First-principles data

compound & space group & case & method & result \\
\hline
NiAlP & - & (110)-cut slab, about 12 Å thick (on the ordered crystal's own axes) & PBEsol & a 3.838 Å; lattice parameter b 5.428 Å; average nearest-neighbor distance 2.310 Å; thickness excluding van der Waals radii 9.766 Å \\
Ta3Nb13 & Amm2 & neutral Nb-on-Ta antisite (next to 6 Nb and 2 Ta), 32-atom cell & PBEsol & average DOS within approximately ±0.4 eV of the Fermi level 1.401 states/eV per atom \\